Crystal, Space group, Method, Result
La2PtSn3, Pmm2, r2SCAN, absorption of a small sphere in water (400 to 700 nm) 15 μm²/μm³; absorption of a small sphere in water (700 to 1350 nm) 5.3 μm²/μm³
PbGaNpO5, C2/c, r2SCAN, electron mass (along c) 1.5 m_e; electron mass (normal to the bc plane) 13 m_e
LiCuZrSe3, P21/m, r2SCAN shifted to the HSE06 gap, refractive index at long wavelengths 2.97; electronic permittivity 8.80; refractive index at 589 nm 3.45; birefringence at long wavelengths 0.336; birefringence at 589 nm 0.601; onset of direct absorption at 1 per μm 1.48 eV
monoclinic Eu(OH)2·H2O, P2_1/m, r2SCAN, "electrons per atom (filled shells, Eu 5d) 0.8; band centre from the Fermi level (filled shells, Eu 5d) -7.00 eV; electrons per atom (filled shells, Eu 4f) 6.8; band centre from the Fermi level (filled shells, Eu 4f) -0.12 eV; electrons per atom (filled shells, O 2p) 4.8; band centre from the Fermi level (filled shells, O 2p) -7.07 eV"
AcCrOsO6, P312, r2SCAN+U, volume 13.8 Å³/atom
monoclinic C3H5N7O5, P2_1, r2SCAN+rVV10, energy of formation -0.21 eV/atom
half-Heusler MgAuSn, F-43m, r2SCAN, permittivity at 633 nm (ε1) -4.0; permittivity at 633 nm (ε2) 3.0
triclinic VSnTlF6, P1, r2SCAN+U, volume 16.5 Å³/atom